DFT results

r²SCAN predicts that RbSc21Se30 (rubidium scandium selenide) in C2/m, no. 12 (face: (1 5 4)) has an area fraction of {154} facets in the Wulff shape of 16 %.